Calculated properties

compound  symmetry  case  functional  remark  result  observed
NaCl-type CaSe  -  -  GGA-PBE  -  volume per atom 26.5 Å3/atom  -
TiHfO4  P-4m2  -  SCAN  -  calculated bandgap 2.81 eV  TiHfO4 (orthorhombic, Pbcn): optical gap 3.42 eV (film, annealed, indirect allowed transition, XPS Hf:Ti 0.38:0.62, optical absorption)
SnTiSr2O6  C2/m  -  GGA-PBE  -  avg. NN distance at the Ti site (6 neighbors) 1.979 Å  -
AgYOS  I-4m2  external pressure of 2 GPa  GGA-PBE  without LO-TO splitting  highest optical phonon frequency at Γ 393 cm^-1  -